DFT results

hafnium monosilicide (space group #62), Si antisite on the Hf site (SiHf), most stable configuration found; r2SCAN + dilute-defect thermodynamics with r2SCAN vibrations (remark: not checked against measurements); base-10 logarithm of the equilibrium number of defects per lattice site at 400 °C in the stoichiometric compound: -23.8; log10 ceq (per lattice site) at 400 °C, Hf-rich by 0.2 at.%: -51.8; log10 ceq (per lattice site) at 400 °C, Si-rich by 0.2 at.%: -2.7
pentatitanium trisilicide (space group #193), Si vacancy (VSi); r2SCAN + dilute-defect thermodynamics with r2SCAN vibrations (remark: this method missed its lab check on diffusion in compounds; uses lower magnetic states in which it wasn't relaxed); base-10 logarithm of the equilibrium number of defects per lattice site at 400 °C in the stoichiometric compound: -15.8; log10 ceq (per lattice site) at 400 °C, Si-rich by 0.2 at.%: -25.1; log10 ceq (per lattice site) at 400 °C, Ti-rich by 0.2 at.%: -10.1
Al6Re (space group #63), Re self-interstitial (Re_i), Re–Al split dumbbell centred on an Al lattice site, aligned close to ⟨-112⟩; RPBE + dilute-defect thermodynamics with r2SCAN vibrations (remark: not checked against measurements); base-10 logarithm of the equilibrium number of defects per lattice site at 400 °C in the stoichiometric compound: -18.4; log10 ceq (per lattice site) at 400 °C, Al-rich by 0.2 at.%: -24.4; log10 ceq (per lattice site) at 400 °C, Re-rich by 0.2 at.%: -10.3
niobium trialuminide (space group #139), Al self-interstitial (Al_i), near-⟨001⟩ Al-Al split interstitial on the Al site, D022 phase; RPBE + dilute-defect thermodynamics with r2SCAN vibrations (remark: not checked against measurements); base-10 logarithm of the equilibrium number of defects per lattice site at 400 °C in the stoichiometric compound: -25.6; log10 ceq (per lattice site) at 400 °C, Al-rich by 0.2 at.%: -22.6; log10 ceq (per lattice site) at 400 °C, Nb-rich by 0.2 at.%: -27.9
nickel monosilicide (space group #62), Si antisite on the Ni site (SiNi); PBEsol + dilute-defect thermodynamics with r2SCAN vibrations (remark: not checked against measurements); base-10 logarithm of the equilibrium number of defects per lattice site at 400 °C in the stoichiometric compound: -15.1; log10 ceq (per lattice site) at 400 °C, Ni-rich by 0.2 at.%: -25.6; log10 ceq (per lattice site) at 400 °C, Si-rich by 0.2 at.%: -2.9
Al2La (space group #227), La self-interstitial (La_i), in an interstitial hole (non-split), lowest formation energy among the sites found; r2SCAN + dilute-defect thermodynamics with r2SCAN vibrations (remark: not checked against measurements); base-10 logarithm of the equilibrium number of defects per lattice site at 400 °C in the stoichiometric compound: -43.0; log10 ceq (per lattice site) at 400 °C, Al-rich by 0.2 at.%: -49.1; log10 ceq (per lattice site) at 400 °C, La-rich by 0.2 at.%: -34.7
ruthenium aluminide (space group #221), Al vacancy (VAl); r2SCAN + dilute-defect thermodynamics with r2SCAN vibrations (remark: this method missed its lab check on diffusion in compounds; uses lower magnetic states in which it wasn't relaxed); base-10 logarithm of the equilibrium number of defects per lattice site at 400 °C in the stoichiometric compound: -23.6; log10 ceq (per lattice site) at 400 °C, Al-rich by 0.2 at.%: -25.5; log10 ceq (per lattice site) at 400 °C, Ru-rich by 0.2 at.%: -21.6
pentamolybdenum trisilicide (space group #140), Si vacancy (VSi), site with 4 equivalent positions in the cell and 422 symmetry; RPBE + dilute-defect thermodynamics with r2SCAN vibrations (remark: the same calculation in r2SCAN missed its lab check on diffusion in compounds); base-10 logarithm of the equilibrium number of defects per lattice site at 400 °C in the stoichiometric compound: -10.4; log10 ceq (per lattice site) at 400 °C, Mo-rich by 0.2 at.%: -7.0; log10 ceq (per lattice site) at 400 °C, Si-rich by 0.2 at.%: -14.4
Ni5Al3 (space group Cmmm), Ni on Al's site, site of multiplicity 4 and symmetry m2m, with the a axis shorter than b; RPBE + dilute-defect thermodynamics with r2SCAN vibrations (remark: not checked against measurements); base-10 logarithm of the equilibrium number of defects per lattice site at 400 °C in the stoichiometric compound: -7.3; log10 ceq (per lattice site) at 400 °C, Al-rich by 0.2 at.%: -8.4; log10 ceq (per lattice site) at 400 °C, Ni-rich by 0.2 at.%: -6.2
Ni3Si (space group Pm-3m), Ni vacancy; PBEsol + dilute-defect thermodynamics with r2SCAN vibrations (remark: the same calculation in r2SCAN missed its lab check on diffusion in compounds; uses lower magnetic states in which it wasn't relaxed); base-10 logarithm of the equilibrium number of defects per lattice site at 400 °C in the stoichiometric compound: -11.3; log10 ceq (per lattice site) at 400 °C, Ni-rich by 0.2 at.%: -12.8; log10 ceq (per lattice site) at 400 °C, Si-rich by 0.2 at.%: -9.9
vanadium disilicide (space group #180), vanadium vacancy (Vac_V); RPBE + dilute-defect thermodynamics with r2SCAN vibrations (remark: the same calculation in r2SCAN missed its lab check on diffusion in compounds); base-10 logarithm of the equilibrium number of defects per lattice site at 400 °C in the stoichiometric compound: -13.3; log10 ceq (per lattice site) at 400 °C, Si-rich by 0.2 at.%: -2.5; log10 ceq (per lattice site) at 400 °C, V-rich by 0.2 at.%: -20.6
Pd2Si (space group P-62m), Pd on Si's site, site of multiplicity 2 and symmetry -6.., lowest such form found; r2SCAN + dilute-defect thermodynamics with r2SCAN vibrations (remark: not checked against measurements; the vibrations may not be converged with the k-points; the crystal distorts easily, so it may depend on the cell; may be far off, as the crystal is nearly unstable); base-10 logarithm of the equilibrium number of defects per lattice site at 400 °C in the stoichiometric compound: -11.6; log10 ceq (per lattice site) at 400 °C, Pd-rich by 0.2 at.%: -2.9; log10 ceq (per lattice site) at 400 °C, Si-rich by 0.2 at.%: -21.6
pentatungsten trisilicide (space group #140), Si self-interstitial (Si_i), near-⟨001⟩ Si-Si split interstitial on the Si site; RPBE + dilute-defect thermodynamics with r2SCAN vibrations (remark: not checked against measurements); base-10 logarithm of the equilibrium number of defects per lattice site at 400 °C in the stoichiometric compound: -35.2; log10 ceq (per lattice site) at 400 °C, Si-rich by 0.2 at.%: -33.0; log10 ceq (per lattice site) at 400 °C, W-rich by 0.2 at.%: -36.0
Re2Al (space group I4/mmm), Re on Al's site; PBEsol + dilute-defect thermodynamics with r2SCAN vibrations (remark: not checked against measurements); base-10 logarithm of the equilibrium number of defects per lattice site at 400 °C in the stoichiometric compound: -10.1; log10 ceq (per lattice site) at 400 °C, Al-rich by 0.2 at.%: -17.6; log10 ceq (per lattice site) at 400 °C, Re-rich by 0.2 at.%: -2.7
dizirconium silicide (space group #140), Zr vacancy (VZr); r2SCAN + dilute-defect thermodynamics with r2SCAN vibrations (remark: this method missed its lab check on diffusion in compounds; uses lower magnetic states in which it wasn't relaxed); base-10 logarithm of the equilibrium number of defects per lattice site at 400 °C in the stoichiometric compound: -27.1; log10 ceq (per lattice site) at 400 °C, Si-rich by 0.2 at.%: -22.0; log10 ceq (per lattice site) at 400 °C, Zr-rich by 0.2 at.%: -34.1
LuSi (space group Cmcm), interstitial Lu, in an open site, not as a dumbbell, lowest such form found; r2SCAN + dilute-defect thermodynamics with r2SCAN vibrations (remark: not checked against measurements); base-10 logarithm of the equilibrium number of defects per lattice site at 400 °C in the stoichiometric compound: -48.8; log10 ceq (per lattice site) at 400 °C, Lu-rich by 0.2 at.%: -36.1; log10 ceq (per lattice site) at 400 °C, Si-rich by 0.2 at.%: -57.3
Os2Al3 (space group I4/mmm), Os on Al's site, site of multiplicity 2 and symmetry 4/mmm; RPBE + dilute-defect thermodynamics with r2SCAN vibrations (remark: not checked against measurements; uses lower magnetic states in which it wasn't relaxed); base-10 logarithm of the equilibrium number of defects per lattice site at 400 °C in the stoichiometric compound: -10.5; log10 ceq (per lattice site) at 400 °C, Al-rich by 0.2 at.%: -18.3; log10 ceq (per lattice site) at 400 °C, Os-rich by 0.2 at.%: -2.7
Mo3Al (space group #223), Mo vacancy (VMo); PBEsol + dilute-defect thermodynamics with r2SCAN vibrations (remark: the same calculation in r2SCAN missed its lab check on diffusion in compounds); base-10 logarithm of the equilibrium number of defects per lattice site at 400 °C in the stoichiometric compound: -22.8; log10 ceq (per lattice site) at 400 °C, Al-rich by 0.2 at.%: -21.2; log10 ceq (per lattice site) at 400 °C, Mo-rich by 0.2 at.%: -24.4
AuAl (space group P21/m), interstitial Au, in an open site, not as a dumbbell, lowest such form found, cell with β = 92°; r2SCAN + dilute-defect thermodynamics with r2SCAN vibrations (remark: not checked against measurements); base-10 logarithm of the equilibrium number of defects per lattice site at 400 °C in the stoichiometric compound: -11.8; log10 ceq (per lattice site) at 400 °C, Al-rich by 0.2 at.%: -13.6; log10 ceq (per lattice site) at 400 °C, Au-rich by 0.2 at.%: -9.4